Calculated properties

Calculations on copper sulfide (CuS) (P63mc, #186) with TM (remark: doubtful) yield a relative energy E_rel (reference: C2/m structure) of 25.03 meV/atom.

Calculations on the Ba-Ag-Sn compound BaAgSn6 (P4/mmm, #123) with PBEsol yield a cell volume per atom of 29.4 Å³ per atom.

Calculations on zirconium hafnium sulfide (ZrHf2S) (Cmcm, #63) with r²SCAN yield a formation enthalpy of -0.85 eV atom⁻¹.

Calculations on the Fe-Co-Mn compound Fe4Co3Mn (Pmmm, #47) with PBEsol (remark: doubtful) yield a B0 of 201 GPa.

With PBEsol, we obtain for Cu3CoPt2Ni2 (Pmmm) a density ρ of 13.07 g/cm³, a ⟨dNN⟩ of 2.556 Å, a unit-cell parameter a of 3.615 Å, a b lattice parameter of 3.662 Å, a unit-cell edge length c of 7.263 Å and an avg. NN distance at the Cu site (12 neighbors) of 2.574 Å.

With SevenNet-0 (machine-learned potential), we obtain for barium hafnium zirconium antimonide (Ba3HfZr2Sb6) (C2/m, #12) a lowest q = 0 optical phonon frequency ν_opt (minus sign if imaginary) of 40.42 cm-1.

Calculations on CaCuZnGe2 (I-4m2) with r²SCAN yield a formation enthalpy of -0.42 eV atom⁻¹.

Calculations on YSe2 (P42/mnm) with BLYP yield a cell volume per atom of 33.0 Å³ per atom.